Calculated properties

Ca1 O4 W1 (C2/c, monoclinic), Zn substituting for W, 1 in 4 by HSE06 -> theoretical largest eigenvalue gap in the neighborhood of the Fermi level 2.998 eV, theoretical HOMO-LUMO gap 2.998 eV, total magnetization of the cell 4 μB, largest single-site spin moment (m$_{max}$) 0.828 μB
Rb4IrO4 (I4/m) by r2SCAN+D3(BJ)-ATM (remark: not the ground state; doubtful: it includes the strain energy of another functional's geometry) -> formation enthalpy -1.37 eV atom⁻¹
Pd7 Pt3 (100) (C2/m, monoclinic), 20.6 Å film by PET-OMat-S (machine-learned potential) -> specific surface energy 1.74 J m⁻²
Ca2YGa6 (P6/mmm), (10-10) surface, 6.3 Å film by WC -> work function Φ 3.92 eV
Mo2 Nb1 (001) (I4/mmm, tetragonal), 19.1 Å film by optPBE-vdW -> specific surface energy 3.68 J m⁻²
Cu2 Ni7 (11-20) (P-31m, trigonal), 6.4 Å film by r2SCAN -> specific surface energy 2.33 J m⁻²
Al8 As8 Ga1 In1 Sb2 (Pm, monoclinic) by PBEsol -> electron effective mass 0.08 m_0
Ni3Sn-type La$_3$Al (0001) (P6$_3$/mmc, hexagonal), 8.1 Å film by TM -> work function Φ 3.27 eV
SrOsO3 (C2/m), (001) surface, 8.2 Å film by r2SCAN -> ⟨d$_{NN}$⟩ 1.978 Å, film thickness t from the outermost nuclear positions 6.746 Å, minimum distance between any two atoms 1.733 Å
Mo6 Se8 Sr1 (R-3, rhombohedral), Cr substituting for Mo, 1 in 12 by r2SCAN -> average DOS within approximately ±0.4 eV of the Fermi level 0.380 states/eV per atom
Ni1 P2 W1 (10-10) (P6$_3$/mmc, hexagonal), 5.7 Å film by HSE06 -> theoretical energy gap 0.00 eV
Hg1 In4 Se3 (Pmn2$_1$, orthorhombic) by HSE06 (remark: doubtful: it includes the strain energy of another functional's geometry) -> formation enthalpy -0.39 eV atom⁻¹
C1 Si2 (I4$_1$/amd, tetragonal) by r2SCAN-L -> formation enthalpy 0.19 eV atom⁻¹
TiW (Pmmn), neutral Ti-on-W antisite (next to 12 Ti and 2 W), 32-atom cell, Ti-rich by PBEsol -> formation energy E$_f$ 0.31 eV
Si7CGe6 (R3), neutral O interstitial, 28-atom cell, from the pure elements by PBEsol+D3 (remark: doubtful: it includes the strain energy of another functional's geometry) -> formation energy E$_f$ -2.12 eV
Al4 Ir5 Mo1 (101) (P4/mmm, tetragonal), 8.6 Å film by r2SCAN -> average DOS within approximately ±0.2 eV of the Fermi level 0.433 states/eV per atom